Computed values

At the rev-vdW-DF2 level, manganese(II) iodide (space group #164) (4 GPa) (remark: not the ground state) shows a magnetic moment of 1.67 Bohr magnetons per atom.

At the PBE level, Fe2PtCo (space group I4/mmm) shows a theoretical energy band gap of 0.00 eV.

Measurements on TiN (Fm-3m) find a C44 of 163 GPa (cubic), a Poisson's ratio of 0.25, a longitudinal speed of sound of 9.4 km/s (Brillouin scattering), a transverse speed of sound of 5.72 km/s (Brillouin scattering) and a Debye temperature of 636 K (rock-salt (B1)). According to PBE, titanium nitride has an elastic constant C44 of 164.5 GPa, an isotropic Poisson ratio (VRH) of 0.226, a speed of sound (longitudinal, polycrystalline) of 9.919 km/s, a transverse elastic wave velocity in the polycrystal of 5.901 km/s and a Debye temperature from elastic constants of 915.9 K.

According to PBEsol, a 2D slab of copper aluminum ditelluride (in-plane uniaxial ε = +3%, ⊥ shortest lattice translation) (remark: doubtful) has an orientationally averaged effective hole mass (harmonic average) of 0.368 mₑ.

According to PBE, ordered Zr₀.₂₅Ti₀.₇₅O₂ (space group #21) (-2.4% [001] uniaxial strain) has an average volume per atom of 12.3 Å³ per atom.

At the PET-OMAD-S+D3(BJ) (machine-learned potential) level, ordered W₀.₅Mo₀.₅SSe (space group #187) (+3% (0001) biaxial strain, out-of-plane dimension fixed) shows a minimum optical phonon frequency ω_min at the Γ point (imaginary modes negative) of 31.02 cm^-1.

At the PBEsol level, GaAlO₃ (space group #161) (under biaxial strain of +2% in the (11-20) plane) shows an average volume per atom of 9.4 Å³ per atom.

According to rev-vdW-DF2, Ru₃MoTa₂Si₃ (space group #38) has an average volume per atom of 14.5 Å³ per atom.

According to PBE+D3(BJ), Na2BeSiO4 (space group Pc) has an electron effective mass of 0.46 mₑ.

According to PBE, ordered GeSe₀.₅Te₀.₅ (space group #166) has a cell length a of 4.132 Å, a cell length c of 20.18 Å, a crystal density of 5.873 g cm⁻³, a nearest-neighbor distance averaged over all atoms of 2.889 Å, a shortest bond length from Te to its first coordination sphere of 2.983 Å and a longest Te–neighbour distance in the first coordination sphere of 2.983 Å.

According to r2SCAN, A15 trichromium silicide (+2% (110) biaxial strain, out-of-plane dimension fixed) has a nearest-neighbor distance averaged over all atoms of 2.326 Å, a shortest bond length from Cr to its first coordination sphere of 2.259 Å and a longest Cr–neighbour distance in the first coordination sphere of 2.792 Å.

At the PBE level, ordered Zr₀.₅Hf₀.₅N (space group #123) shows an average volume per atom of 11.9 Å³ per atom.

At the SevenNet-0 (machine-learned potential) level, PtPdGeSi (space group Pmn21) (+1% uniaxial strain along [001]) shows a strain energy per atom of 0.235 meV per atom and a uniaxial stress (tension positive) of 0.510 GPa.

At the PBEsol level, CdNi3O4 (space group C2/m) shows an electronic density of states near the Fermi level (within about 0.4 eV) of 0.352 states/eV per atom and a largest atomic spin magnetic moment of 1.440 μ_B.

According to PBEsol, AgKO (space group #194) has a formation energy of -0.49 eV per atom.

At the PBEsol level, GaVC2 (space group P63mc) shows a theoretical energy band gap of 0.34 eV.